[r²SCAN] Cu2NbTi in #10, (100) surface, 9.6 Å slab: density of states within about 0.2 eV of the Fermi level = 1.006 states/eV per atom
[LDA] 1T-CrTe2 in P-3m1: density of states within about 0.2 eV of the Fermi level = 0.567 states/eV per atom, mean Fermi velocity = 4.663 10⁵ m/s, spin polarisation near the Fermi level = 49.73 %, largest spin moment on one atom = 2.539 μB
[rev-vdW-DF2] CoNiSi4 in R-3m: density of states within about 0.2 eV of the Fermi level = 0.180 states/eV per atom
[r²SCAN] CoNiGeSi in P21, (100) surface, 4.5 Å film: density of states within about 0.2 eV of the Fermi level = 0.582 states/eV per atom
[GGA-PBEsol] In2PSb in P3m1: density of states within about 0.2 eV of the Fermi level = 0.057 states/eV per atom, shear modulus (Hill average) = 23.06 GPa, Young's modulus (Hill average) = 60.14 GPa, elastic constant C11 = 82.52 GPa, elastic constant C12 = 38.55 GPa, elastic constant C13 = 28.81 GPa
[GGA-PBE] Al5Cu, (001) film, parent-cubic {111} orientation, thickness of about 13 Å, with replacement of the outermost aluminum by platinum (remark: doubtful): density of states within about 0.2 eV of the Fermi level = 0.291 states/eV per atom
[r²SCAN] Ta (tantalum), (111) film, about 10 Å thick, with titanium in place of the outermost tantalum: density of states within about 0.2 eV of the Fermi level = 1.339 states/eV per atom
[GGA-PBEsol] Au3CuSn4 in C2/m, (100) surface, 16.1 Å film: density of states within about 0.2 eV of the Fermi level = 0.439 states/eV per atom
[GGA-PBEsol] W2Hf2N5 in #12, (010) surface, 6.4 Å slab: density of states within about 0.2 eV of the Fermi level = 0.344 states/eV per atom
[GGA-PBE] GaInNAs in #156: density of states within about 0.2 eV of the Fermi level = 0.293 states/eV per atom, mean Fermi velocity = 3.357 10⁵ m/s
[GGA-PBE] hcp copper in #194: density of states within about 0.2 eV of the Fermi level = 0.313 states/eV per atom, mean Fermi velocity = 9.932 10⁵ m/s
[LDA (VWN)] body-centered cubic molybdenum, (111) surface, 5.5 Å slab: density of states within about 0.2 eV of the Fermi level = 1.301 states/eV per atom